Task: estimate the r2SCAN+rVV10 with HSE06 band edges result for tetragonal TiGa3(112)/monoclinic yttrium niobate (010) (remark: this method failed a lab check: a barrier's change between two metals on one substrate).
Answer: electron barrier 0.46 eV and hole barrier 4.73 eV

Q: What does r2SCAN+rVV10 give for tetragonal Ta2Se(001) on orthorhombic silver(III) oxide (010) (remark: this method failed a lab check: work of separation)?
A: The work of separation is 2.01 J/m².

Task: estimate the r2SCAN with HSE06 band edges result for a potassium contact on aluminum phosphide (110) (remark: this method failed a lab check: a barrier's change between two contacts on one III–V crystal; this method failed a lab check: a barrier's change between two nitrides or other such compounds on Si or Ge).
Answer: electron barrier 0.41 eV and hole barrier 1.85 eV

Q: What does r2SCAN+rVV10 with HSE06 band edges give for P-4m2 InGaAs2(001) [zincblende (100)] on Fm-3m MgSe(100)?
A: The valence offset (film less substrate) is 1.43 eV and the conduction offset (film less substrate) is -0.55 eV.